{"formula": "ordered Ga₀.₆Al₀.₄Sb", "sg": "Imm2", "xc": "PET-OMAD-S (machine-learned potential)", "cell volume per atom [Å³/atom]": 28.8}
{"formula": "InLuN₂", "sg": "P4/mmm", "xc": "r²SCAN", "cell volume per atom [Å³/atom]": 13.2}